Simulation summary

GGA-PBE predicts that ordered In₀.₅Ga₀.₅P (P3m1) has a minimum optical phonon frequency ω_min at the Γ point (imaginary modes negative) of 61.04 cm-1.
PET-OMat-S (machine-learned potential) gives a freestanding sheet of Se1 Te1 W1 a minimum optical phonon frequency ω_min at the Γ point (imaginary modes negative) of 77.67 cm-1.
PW91 predicts that intermetallic NbMnCoAl (F4̄3m) has a minimum optical phonon frequency ω_min at the Γ point (imaginary modes negative) of 213.1 cm-1.
EAM (force field) gives intermetallic WPt (P4/mmm) a minimum optical phonon frequency ω_min at the Γ point (imaginary modes negative) of 79.17 cm-1.
GGA-PBE predicts that Zn2HfGeO6 (R3) has a minimum optical phonon frequency ω_min at the Γ point (imaginary modes negative) of 65.74 cm-1.
GGA-PBEsol predicts that CuPt-ordered In2PAs (R3m) has a minimum optical phonon frequency ω_min at the Γ point (imaginary modes negative) of 45.69 cm-1.
r2SCAN meta-GGA predicts that AgCuAl (P3m1) (at 9 GPa) has a minimum optical phonon frequency ω_min at the Γ point (imaginary modes negative) of 89.32 cm-1.
DFT-LDA gives tetragonal SiS₂ a minimum optical phonon frequency ω_min at the Γ point (imaginary modes negative) of 119.4 cm-1, an average high-frequency dielectric constant of 5.766, a polarization-averaged long-wavelength refractive index of 2.401 and an extraordinary minus ordinary refractive index of 0.031.
SevenNet-0+D3(BJ) (machine-learned potential) gives La2LuTaO7 (Cmmm) a minimum optical phonon frequency ω_min at the Γ point (imaginary modes negative) of -130.5 cm-1.
rVV10 predicts that Ge2 Sc2 Te5 (P3̄m1) (under biaxial strain of -3% in the (0001) plane, other dimensions fixed) has a minimum optical phonon frequency ω_min at the Γ point (imaginary modes negative) of 38.97 cm-1.
DFT-LDA predicts that ordered ZnSe₀.₅Te₀.₅ (P3m1) (biaxially strained by +0.75% in the (112̄0) plane) has a minimum optical phonon frequency ω_min at the Γ point (imaginary modes negative) of 44.58 cm-1.
PET-OMAD-S (machine-learned potential) predicts that Al2 Cl1 P1 (R3̄m) has a minimum optical phonon frequency ω_min at the Γ point (imaginary modes negative) of 83.99 cm-1.